{"formula": "MgTi2ZnAl4", "sg": "Pmmm", "case": "spin-orbit: if heavy", "xc": "r2SCAN meta-GGA", "electron-phonon resistivity at 300 K along the direction of highest conductivity [μΩ·cm]": 8.13, "ρ_max/ρ_min over crystal directions": 1.95, "electrical resistivity due to phonon scattering at 77 K in the Ziman approximation, using r2SCAN with any correction for spin-orbit interaction [μΩ·cm]": 0.85, "temperature coefficient of the phonon-limited resistivity at 300 K (r2SCAN, with any spin-orbit correction) [% per K]": 0.405, "r2SCAN Drude scattering time τ of electrons at 300 K, including any SOC correction [fs]": 25.9, "ωp (r2SCAN + SOC correction, if any) [eV]": 4.33}